DFT results

Formula	Case	Functional	Remark	Core-level Hf 4f7/2 binding-energy shift (relative to the substrate's own line) [eV]
clean (-111)-oriented monoclinic HfO2 surface	surface Hf atom (bonded to 5 O, and to F of the adsorbate; 1.2 Å below the adsorbate-free surface's top heavy atom) beside reacted WF6 (split into F5W (on Hf and O) and F (on Hf)), adsorbed at a surface density of 0.76 × 10¹⁴ per cm²	HSE06 ΔSCF on r²SCAN+rVV10 geometries	its lab check passed, but had no case like this; other products may be lower; less sure for a transition metal in a compound	0.46